{"formula": "gas-phase dissociation SiH2(OEt)2 → SiH2(OEt) + OEt", "xc": "ωB97M-V//ωB97X-D3(BJ)", "remark": "not checked against measurements; a structure keeps a stray imaginary mode", "ΔE_diss(0 K) [eV]": 5.01}
{"formula": "gas-phase dissociation Si(NMe2)2 → Si(NMe2) + NMe2", "xc": "B2GP-PLYP-D3(BJ)//ωB97X-D3(BJ)", "remark": "not checked against measurements", "ΔE_diss(0 K) [eV]": 3.52}
{"formula": "removal of CO from gaseous FeBr₂(CO) to leave FeBr₂", "xc": "CCSD(T)//ωB97X-D3(BJ)", "remark": "not checked against measurements", "ΔE_diss(0 K) [eV]": 0.55}
{"formula": "gas-phase dissociation ZrCl4(NHMe2) → ZrCl3(NHMe2) + Cl", "xc": "ωB97M-V//ωB97X-D3(BJ)", "remark": "not checked against measurements", "ΔE_diss(0 K) [eV]": 4.68}